DFT results

DFT-LDA predicts that NiAl (Cmcm) has an electronic density of states near the Fermi level (within about 0.2 eV) of 0.405 states/eV per atom and a mean carrier speed at the Fermi energy of 6.237 10⁵ m/s. r2SCAN meta-GGA gives MgCuIn (F-43m) an electronic density of states near the Fermi level (within about 0.2 eV) of 0.382 states/eV per atom, a mean carrier speed at the Fermi energy of 11.14 10⁵ m/s, a Drude plasma energy ħω_p averaged over directions of 8.106 eV and a directionally averaged resistivity–mean free path product of 8.778 10⁻¹⁶ Ω m². AM05 predicts that ZrPd<sub>2</sub>Cu (I4/mmm, #139) has an electronic density of states near the Fermi level (within about 0.2 eV) of 0.387 states/eV per atom and a mean carrier speed at the Fermi energy of 5.208 10⁵ m/s. GGA-PBEsol gives Rb<sub>2</sub>MnI<sub>5</sub>Br (I4mm, #107) an electronic density of states near the Fermi level (within about 0.2 eV) of 0.233 states/eV per atom, a near-E<sub>F</sub> spin polarization of 27.67 % and a maximum spin magnetic moment on a single atom of 3.171 μ_B. GGA-PBEsol gives TiVW<sub>2</sub> (Cmmm, #65) an electronic density of states near the Fermi level (within about 0.2 eV) of 1.174 states/eV per atom, a mean carrier speed at the Fermi energy of 3.596 10⁵ m/s, a shear modulus (VRH average) of 73.71 GPa, a Young's modulus E in the Hill approximation of 200.0 GPa, a Drude plasma energy ħω_p averaged over directions of 6.581 eV and a directionally averaged resistivity–mean free path product of 5.913 10⁻¹⁶ Ω m². MS-PBEl predicts that ScAuGe (P6<sub>3</sub>mc, #186) (uniaxial strain ∥ [11-20]: +1%, transverse dimensions constant) has an electronic density of states near the Fermi level (within about 0.2 eV) of 0.288 states/eV per atom. SOGGA predicts that PtPd<sub>3</sub> (R-3m, #166) has an electronic density of states near the Fermi level (within about 0.2 eV) of 2.004 states/eV per atom and a mean carrier speed at the Fermi energy of 3.098 10⁵ m/s. HISS+SOC gives epsilon-TaN (P-62m, #189) (ε<sub>biax</sub> = +1.6% in the (0001) plane) an electronic density of states near the Fermi level (within about 0.2 eV) of 0.063 states/eV per atom, a strain-induced change in total energy of 13.71 meV per atom and an average in-plane stress (σ<sub>xx</sub> + σ<sub>yy</sub>)/2 (tensile > 0) of 12.06 GPa. rMS-RPBEl predicts that NiCuTe (F-43m, #216) (biaxially strained by -3% in the (001) plane, cell otherwise fixed) has an electronic density of states near the Fermi level (within about 0.2 eV) of 0.452 states/eV per atom, a mean carrier speed at the Fermi energy of 6.686 10⁵ m/s, a strain-induced change in total energy of 25.97 meV per atom and an average in-plane stress (σ<sub>xx</sub> + σ<sub>yy</sub>)/2 (tensile > 0) of -8.489 GPa. GGA-PBEsol gives hexagonal MgB<sub>2</sub> (ε_[11-20] = -3%, uniaxial) an electronic density of states near the Fermi level (within about 0.2 eV) of 0.227 states/eV per atom, a mean carrier speed at the Fermi energy of 8.536 10⁵ m/s and a longitudinal stress in uniaxial tension (+) or compression (−) of -12.18 GPa. rVV10 predicts that LiTcCl<sub>6</sub> (C2/m, #12) has an electronic density of states near the Fermi level (within about 0.2 eV) of 1.208 states/eV per atom, a shear modulus (VRH average) of 10.09 GPa, a Young's modulus E in the Hill approximation of 26.21 GPa and a VRH Poisson's ratio of 0.299. r2SCAN meta-GGA gives L12 Cu<sub>3</sub>Al (Pm-3m, #221) an electronic density of states near the Fermi level (within about 0.2 eV) of 0.283 states/eV per atom, a mean carrier speed at the Fermi energy of 11.08 10⁵ m/s, a shear modulus (VRH average) of 50.22 GPa, a Young's modulus E in the Hill approximation of 135.4 GPa, an energy difference ΔE with respect to the Fm-3m phase of -6.45 meV per atom and a VRH Poisson's ratio of 0.348. In experiments on Cu3Al (bcc, Im-3m), the Young's modulus is 81.4 GPa (polycrystal, 873 K). vdW-DF-cx predicts that Cd<sub>4</sub>Zn<sub>2</sub>Al (I4/mmm, #139) (remark: doubtful: it relaxed to a cell whose proportions differ from the given one's by over 8%) has an electronic density of states near the Fermi level (within about 0.2 eV) of 0.312 states/eV per atom. DFT-LDA gives TaMo<sub>3</sub>CN<sub>3</sub> (P3m1, #156) an electronic density of states near the Fermi level (within about 0.2 eV) of 0.582 states/eV per atom. r2SCAN meta-GGA predicts that NbZr2 (P6/mmm) (on the lattice of HfZr2) has an electronic density of states near the Fermi level (within about 0.2 eV) of 1.310 states/eV per atom and a mean carrier speed at the Fermi energy of 3.252 10⁵ m/s. rMS-RPBEl predicts that Hf<sub>3</sub>Mo (Immm, #71) has an electronic density of states near the Fermi level (within about 0.2 eV) of 0.903 states/eV per atom and a mean carrier speed at the Fermi energy of 3.782 10⁵ m/s. mBEEF predicts that LaTaSi (P4/nmm, #129) (fixed LaZrSi cell) has an electronic density of states near the Fermi level (within about 0.2 eV) of 0.743 states/eV per atom. r2SCAN+SOC gives CaVPt<sub>2</sub>Sn (I-4m2, #119) an electronic density of states near the Fermi level (within about 0.2 eV) of 0.663 states/eV per atom. r2SCAN-L gives Mo<sub>3</sub>Cu<sub>2</sub>Al (P4/mmm, #123) an electronic density of states near the Fermi level (within about 0.2 eV) of 0.585 states/eV per atom. AM05 predicts that Sc<sub>2</sub>SiTe (R-3m, #166) (ε<sub>biax</sub> = -1% in the (10-10) plane) has an electronic density of states near the Fermi level (within about 0.2 eV) of 0.218 states/eV per atom, a mean carrier speed at the Fermi energy of 5.745 10⁵ m/s, a strain-induced change in total energy of 1.722 meV per atom and an average in-plane stress (σ<sub>xx</sub> + σ<sub>yy</sub>)/2 (tensile > 0) of -1.263 GPa. r2SCAN meta-GGA predicts that CoNi2Ga3 (P4/mmm) (at 2 GPa) has an electronic density of states near the Fermi level (within about 0.2 eV) of 0.475 states/eV per atom. DFT-LDA predicts that ordered HfS<sub>0.5</sub>Se<sub>0.5</sub>Te (Pm, #6) has an electronic density of states near the Fermi level (within about 0.2 eV) of 0.181 states/eV per atom. WC gives V<sub>4</sub>FeW<sub>3</sub> (Im-3m, #229) (applied [110]–[001] shear of +1.8%) an electronic density of states near the Fermi level (within about 0.2 eV) of 0.543 states/eV per atom, a strain-induced change in total energy of 1.228 meV per atom and a shear stress τ of 1.640 GPa. BEEF-vdW predicts that PdAg (P-6m2, #187) has an electronic density of states near the Fermi level (within about 0.2 eV) of 0.502 states/eV per atom, a mean carrier speed at the Fermi energy of 6.199 10⁵ m/s, a Drude plasma energy ħω_p averaged over directions of 5.942 eV, an in-plane Drude plasma frequency of 6.063 eV, an unscreened plasma frequency along c of 5.692 eV and a directionally averaged resistivity–mean free path product of 9.955 10⁻¹⁶ Ω m².